Relaxed structures from a DFT study of SiCl4 adsorbed on Si-terminated PtSi(011) (axes b < a < c) precovered with 5.1 F per nm²

They can include metastable forms and reference structures, such as a clean host or a free molecule. Learned potentials proposed many of the starting structures, and made any amorphous part.

A slab (Cl4F8Pt48Si49), relaxed in rev-vdW-DF2 with the first 48 atoms held:
109
Lattice="13.2958 0 0 -5.9615 11.8844 0 0 0 27.5" pbc="T T F"
Si 6.135 1.099 6
Si 12.101 1.52 6
Si 1.321 4.07 6
Si 7.286 4.491 6
Si -3.494 7.041 6
Si 2.472 7.462 6
Si 4.988 10.012 6
Si -2.342 10.433 6
Pt 3.877 0.831 6.859
Pt 8.06 2.352 6.859
Pt -0.938 3.802 6.859
Pt 3.245 5.323 6.859
Pt 7.544 6.773 6.859
Pt -1.569 8.294 6.859
Pt 2.729 9.744 6.859
Pt 6.912 11.265 6.859
Pt 10.164 0.376 7.21
Pt 1.167 1.826 7.21
Pt 5.35 3.347 7.21
Pt 9.648 4.797 7.21
Pt 0.535 6.318 7.21
Pt 4.834 7.768 7.21
Pt -4.279 9.289 7.21
Pt 0.019 10.739 7.21
Si 7.906 0.108 8.069
Si 10.422 2.658 8.069
Si 3.091 3.079 8.069
Si 5.607 5.629 8.069
Si -1.723 6.051 8.069
Si 0.793 8.601 8.069
Si 6.758 9.022 8.069
Si -4.021 11.572 8.069
Si 4.608 0.151 9.099
Si 7.124 2.701 9.099
Si -0.206 3.122 9.099
Si 2.31 5.672 9.099
Si 8.275 6.093 9.099
Si -2.505 8.643 9.099
Si 3.461 9.065 9.099
Si 5.977 11.615 9.099
Pt 0.567 0.984 9.958
Pt 4.866 2.433 9.958
Pt 9.049 3.955 9.958
Pt 0.051 5.405 9.958
Pt 4.234 6.926 9.958
Pt 8.533 8.376 9.958
Pt -0.58 9.897 9.958
Pt 3.719 11.347 9.958
Pt 6.936 0.469 10.272
Pt 11.174 1.955 10.271
Pt 2.125 3.435 10.266
Pt 6.365 4.926 10.272
Pt -2.691 6.411 10.27
Pt 1.547 7.897 10.265
Pt 5.792 9.38 10.27
Pt -3.265 10.869 10.272
Si 2.856 1.292 11.086
Si 8.932 1.645 11.082
Si -1.965 4.267 11.077
Si 4.122 4.613 11.072
Si 6.52 7.237 11.08
Si -0.697 7.589 11.077
Si 1.702 10.21 11.073
Si 7.788 10.558 11.078
Si -0.46 1.203 12.286
Si 5.524 1.619 12.299
Si 8.025 4.175 12.293
Si 0.699 4.589 12.283
Si 3.217 7.15 12.283
Si 9.188 7.564 12.291
Si -1.604 10.124 12.296
Si 4.377 10.533 12.286
Pt 10.495 0.957 13.072
Pt 1.531 2.384 13.059
Pt 5.677 3.929 13.075
Pt 10.016 5.355 13.072
Pt 0.867 6.896 13.058
Pt 5.206 8.325 13.073
Pt -3.946 9.873 13.076
Pt 0.39 11.291 13.081
Pt 3.57 0.427 13.189
Pt 7.829 1.889 13.177
Pt -1.25 3.387 13.168
Pt 3.004 4.868 13.151
Pt 7.236 6.359 13.171
Pt -1.802 7.835 13.169
Pt 2.424 9.324 13.155
Pt 6.679 10.802 13.167
Si 1.293 0.148 14.103
Si 3.767 2.735 14.104
Si 9.785 3.117 14.107
Si -1.029 5.686 14.103
Si 4.965 6.086 14.102
Si 7.454 8.656 14.109
Si 0.164 9.045 14.101
Si 2.647 11.616 14.101
F 1.024 0.288 15.678
F 3.916 2.664 15.697
F 9.533 3.258 15.685
F -0.788 5.518 15.679
F 4.698 6.216 15.678
F 7.689 8.489 15.686
F -0.042 9.125 15.688
F 2.914 11.408 15.668
Cl 6.78 1.824 16.894
Cl -1.762 11.572 16.867
Si 5.701 0.486 17.998
Cl 0.968 10.879 18.621
Cl 4.89 1.447 19.595

A slab (Cl4F8Pt48Si49), relaxed in rev-vdW-DF2 with the first 48 atoms held:
109
Lattice="13.2958 0 0 -5.9615 11.8844 0 0 0 27.5" pbc="T T F"
Si 6.135 1.099 6
Si 12.101 1.52 6
Si 1.321 4.07 6
Si 7.286 4.491 6
Si -3.494 7.041 6
Si 2.472 7.462 6
Si 4.988 10.012 6
Si -2.342 10.433 6
Pt 3.877 0.831 6.859
Pt 8.06 2.352 6.859
Pt -0.938 3.802 6.859
Pt 3.245 5.323 6.859
Pt 7.544 6.773 6.859
Pt -1.569 8.294 6.859
Pt 2.729 9.744 6.859
Pt 6.912 11.265 6.859
Pt 10.164 0.376 7.21
Pt 1.167 1.826 7.21
Pt 5.35 3.347 7.21
Pt 9.648 4.797 7.21
Pt 0.535 6.318 7.21
Pt 4.834 7.768 7.21
Pt -4.279 9.289 7.21
Pt 0.019 10.739 7.21
Si 7.906 0.108 8.069
Si 10.422 2.658 8.069
Si 3.091 3.079 8.069
Si 5.607 5.629 8.069
Si -1.723 6.051 8.069
Si 0.793 8.601 8.069
Si 6.758 9.022 8.069
Si -4.021 11.572 8.069
Si 4.608 0.151 9.099
Si 7.124 2.701 9.099
Si -0.206 3.122 9.099
Si 2.31 5.672 9.099
Si 8.275 6.093 9.099
Si -2.505 8.643 9.099
Si 3.461 9.065 9.099
Si 5.977 11.615 9.099
Pt 0.567 0.984 9.958
Pt 4.866 2.433 9.958
Pt 9.049 3.955 9.958
Pt 0.051 5.405 9.958
Pt 4.234 6.926 9.958
Pt 8.533 8.376 9.958
Pt -0.58 9.897 9.958
Pt 3.719 11.347 9.958
Pt 6.938 0.468 10.271
Pt 11.176 1.955 10.266
Pt 2.125 3.438 10.27
Pt 6.363 4.926 10.272
Pt -2.692 6.411 10.274
Pt 1.547 7.897 10.27
Pt 5.792 9.379 10.266
Pt -3.265 10.867 10.271
Si 2.853 1.295 11.078
Si 8.932 1.647 11.077
Si -1.966 4.267 11.077
Si 4.121 4.614 11.079
Si 6.522 7.236 11.082
Si -0.695 7.586 11.08
Si 1.703 10.209 11.079
Si 7.788 10.556 11.074
Si -0.45 1.204 12.285
Si 5.522 1.62 12.292
Si 8.024 4.176 12.297
Si 0.71 4.592 12.287
Si 3.209 7.146 12.287
Si 9.189 7.556 12.296
Si -1.603 10.115 12.291
Si 4.369 10.529 12.285
Pt 10.498 0.951 13.055
Pt 1.538 2.382 13.072
Pt 5.679 3.927 13.079
Pt 10.016 5.344 13.087
Pt 0.866 6.899 13.072
Pt 5.202 8.327 13.059
Pt -3.95 9.867 13.073
Pt 0.386 11.295 13.076
Pt 3.568 0.414 13.168
Pt 7.828 1.889 13.171
Pt -1.24 3.384 13.159
Pt 3.012 4.86 13.167
Pt 7.233 6.362 13.18
Pt -1.803 7.829 13.171
Pt 2.417 9.329 13.169
Pt 6.676 10.805 13.158
Si 1.3 0.141 14.102
Si 3.783 2.711 14.106
Si 9.797 3.094 14.104
Si -1.024 5.68 14.104
Si 4.959 6.094 14.103
Si 7.443 8.664 14.104
Si 0.152 9.056 14.109
Si 2.639 11.626 14.104
F 1.039 0.274 15.678
F 4.016 2.538 15.684
F 9.616 3.149 15.694
F -0.779 5.506 15.679
F 4.664 6.267 15.67
F 7.633 8.546 15.69
F -0.105 9.187 15.686
F 2.884 11.459 15.68
Cl 6.771 4.023 16.965
Cl 9.369 6.125 16.976
Si 7.826 5.372 18.078
Cl 6.591 6.888 18.63
Cl 8.573 4.442 19.723

A slab (Cl4F8Pt48Si49), relaxed in rev-vdW-DF2 with the first 48 atoms held:
109
Lattice="13.2958 0 0 -5.9615 11.8844 0 0 0 27.5" pbc="T T F"
Si 6.135 1.099 6
Si 12.101 1.52 6
Si 1.321 4.07 6
Si 7.286 4.491 6
Si -3.494 7.041 6
Si 2.472 7.462 6
Si 4.988 10.012 6
Si -2.342 10.433 6
Pt 3.877 0.831 6.859
Pt 8.06 2.352 6.859
Pt -0.938 3.802 6.859
Pt 3.245 5.323 6.859
Pt 7.544 6.773 6.859
Pt -1.569 8.294 6.859
Pt 2.729 9.744 6.859
Pt 6.912 11.265 6.859
Pt 10.164 0.376 7.21
Pt 1.167 1.826 7.21
Pt 5.35 3.347 7.21
Pt 9.648 4.797 7.21
Pt 0.535 6.318 7.21
Pt 4.834 7.768 7.21
Pt -4.279 9.289 7.21
Pt 0.019 10.739 7.21
Si 7.906 0.108 8.069
Si 10.422 2.658 8.069
Si 3.091 3.079 8.069
Si 5.607 5.629 8.069
Si -1.723 6.051 8.069
Si 0.793 8.601 8.069
Si 6.758 9.022 8.069
Si -4.021 11.572 8.069
Si 4.608 0.151 9.099
Si 7.124 2.701 9.099
Si -0.206 3.122 9.099
Si 2.31 5.672 9.099
Si 8.275 6.093 9.099
Si -2.505 8.643 9.099
Si 3.461 9.065 9.099
Si 5.977 11.615 9.099
Pt 0.567 0.984 9.958
Pt 4.866 2.433 9.958
Pt 9.049 3.955 9.958
Pt 0.051 5.405 9.958
Pt 4.234 6.926 9.958
Pt 8.533 8.376 9.958
Pt -0.58 9.897 9.958
Pt 3.719 11.347 9.958
Pt 6.938 0.469 10.269
Pt 11.176 1.954 10.269
Pt 2.125 3.438 10.271
Pt 6.363 4.926 10.271
Pt -2.691 6.411 10.271
Pt 1.546 7.897 10.269
Pt 5.791 9.38 10.268
Pt -3.265 10.867 10.272
Si 2.852 1.294 11.08
Si 8.934 1.644 11.078
Si -1.964 4.266 11.075
Si 4.121 4.615 11.079
Si 6.521 7.237 11.078
Si -0.697 7.588 11.084
Si 1.704 10.209 11.075
Si 7.788 10.556 11.076
Si -0.452 1.204 12.288
Si 5.521 1.62 12.29
Si 8.028 4.177 12.291
Si 0.71 4.588 12.287
Si 3.212 7.143 12.287
Si 9.193 7.56 12.295
Si -1.603 10.118 12.294
Si 4.374 10.534 12.287
Pt 10.495 0.955 13.07
Pt 1.538 2.381 13.073
Pt 5.682 3.926 13.075
Pt 10.02 5.353 13.076
Pt 0.869 6.899 13.068
Pt 5.201 8.324 13.063
Pt -3.948 9.866 13.079
Pt 0.392 11.297 13.066
Pt 3.568 0.414 13.17
Pt 7.828 1.892 13.168
Pt -1.247 3.382 13.159
Pt 3.014 4.859 13.169
Pt 7.236 6.359 13.17
Pt -1.796 7.834 13.183
Pt 2.424 9.328 13.163
Pt 6.678 10.805 13.162
Si 1.301 0.141 14.107
Si 3.786 2.712 14.109
Si 9.784 3.113 14.106
Si -1.019 5.674 14.095
Si 4.968 6.086 14.105
Si 7.441 8.658 14.102
Si 0.164 9.061 14.106
Si 2.639 11.626 14.103
F 1.039 0.275 15.683
F 4.021 2.542 15.685
F 9.531 3.24 15.684
F -0.742 5.461 15.66
F 4.71 6.226 15.681
F 7.624 8.509 15.687
F -0.057 9.218 15.685
F 2.871 11.455 15.68
Cl -2.847 7.835 16.908
Cl 10.802 4.938 18.493
Si -2.002 6.911 18.525
Cl 0.018 7.133 18.469
Cl -2.732 7.771 20.218
